ZrTa$_{2}$AlC$_{2}$ (zirconium tantalum aluminum carbide) in P6$_{3}$/mmc, hexagonal, neutral H in an interstitial position, 48-atom supercell, referenced to the pure elements; r²SCAN; E$_{f}$ 0.25 eV
SrPdAg in Imma; HSE; calculated E$_{gap}$ 0.00 eV
Ti$_{2}$Pd$_{2}$Sn intermetallic in R$\bar{3}$m, rhombohedral, (0001) slab, slab thickness = 9.5 Å; GGA-PBEsol; work function Φ 3.78 eV
AgSnSb (silver tin antimonide) in F$\bar{4}$3m, cubic; GGA-PBEsol; c$_{11}$ 96.09 GPa; c$_{12}$ 53.39 GPa; c$_{44}$ 0.13 GPa
ordered Hf$_{0.25}$Zr$_{0.75}$TiGe in Amm2, orthorhombic; GGA-PBEsol; ΔH$_{f}$ -0.79 eV atom⁻¹
Fr$_{2}$MgS$_{2}$ (francium magnesium sulfide) in Ibam, orthorhombic, Te on the S site, site fraction 1/12; LAK (remark: doubtful: it includes the strain energy of another functional's geometry); substitution energy 1.03 eV
Y$_{2}$GeMoO$_{8}$ in I$\bar{4}$, tetragonal, In on the Ge site, site fraction 1/4; LDA (remark: doubtful: it includes the strain energy of another functional's geometry); substitution energy 3.23 eV
KNa$_{2}$Ga$_{3}$Te$_{6}$ (potassium sodium gallium telluride) in C2/m, monoclinic; r²SCAN; average distance between Na and its 6 nearest neighbours 3.311 Å; average distance between K and its 6 nearest neighbours 3.386 Å
TaFeGe in P63mc, (11-20) surface, 4.1 Å film; HSE; magnetic moment 0.95 μB per atom
Cu$_{2}$SnBi intermetallic in P$\bar{3}$m1, trigonal; GGA-PBEsol (remark: without LO-TO splitting); highest optical phonon frequency at Γ 225 cm^-1
hafnium triselenide in P2$_{1}$/m, monoclinic; rVV10 (remark: doubtful: the average over energy may be far from the value at the Fermi level itself, and can even change the other way); near-Fermi-level density of states (DOS, window half-width ≈ 0.4 eV) 0.140 states/eV per atom
Ti$_{2}$Ag$_{3}$ intermetallic in P4/nmm, tetragonal, (100) slab, slab thickness = 5.0 Å; r²SCAN (remark: doubtful); average distance from each atom to its closest neighbor 2.737 Å; slab thickness d between the centres of the outermost atoms 3.633 Å; shortest interatomic distance 2.580 Å